Simulation summary

We ran PBEsol+SOC on the point defect Fe_Ti in ordered inverse spinel TiZn2O4 (1 in 4) and found that its net spin magnetisation per cell is 2 μB, its largest local magnetic moment (spin contribution) is 1.733 μB and its maximum magnitude of the site-projected orbital moment is 0.139 μB. When the neutral point defect v_Cd (next to 2 S, 1 Se and 1 Te) in Cd6S2Se3Te in P31m (36-atom cell) is calculated with DSH (remark: doubtful), the net spin magnetisation per cell is 2 μB. When the neutral point defect v_O (6-fold site) in barium tantalum oxide BaTa2O6 in P4/mmm (36-atom cell) is calculated with AM05 (remark: doubtful: the moment doesn't fit the electron count, so bands are partly filled on this k-mesh), the net spin magnetisation per cell is 1.242 μB and the largest local magnetic moment (spin contribution) is 0.084 μB. When the point defect Sb_Se (site 2 of 2) in zirconium selenide ZrSe2 in P63mc (1 in 16) is calculated with CAM-B3LYP (remark: doubtful), the net spin magnetisation per cell is 0.000 μB and the largest local magnetic moment (spin contribution) is 0.000 μB. When a neutral Ge vacancy (next to 2 Ge and 2 Si) in SiGe in P-4m2 (64-atom cell) is calculated with HLE16 (remark: doubtful), the net spin magnetisation per cell is 2.001 μB. We ran MGGAC on the Ta-Co compound TaCo2 in Fd-3m (remark: doubtful) and found that its net spin magnetisation per cell is 24.61 μB. We ran DFT (PBEsol) on the neutral point defect v_Na (site 2 of 2) in sodium thallium bismuth iodide Na2TlBiI6 in R3 (30-atom cell) (remark: doubtful: the moment doesn't fit the electron count, so bands are partly filled on this k-mesh) and found that its net spin magnetisation per cell is 0.555 μB and its largest local magnetic moment (spin contribution) is 0.100 μB. We ran DFT (PBEsol) on the point defect Cr_Si in beta-Mg2SiO4 (1 in 4) and found that its net spin magnetisation per cell is 1.999 μB.